Computed values

| formula | system | method | remark | Fermi level, counted upwards from the conduction band minimum, at which the ion takes two electrons and parts into a neutral O vacancy and a distant ion (charge +1) [eV] |
|---|---|---|---|---|
| substitutional Cl at the O site in low-density amorphous InGaZnO₄ (ρ = 5.24 g/cm³) | at an O site with original Ga–O bonds of 1.86 and 1.90 Å and Zn–O bonds of 2.03 and 2.27 Å | HISS | a learned potential made the glass; not checked against measurements; one site in one model; it settled at another place or with other bonds; includes a lasting rearrangement of the glass | 0.26 |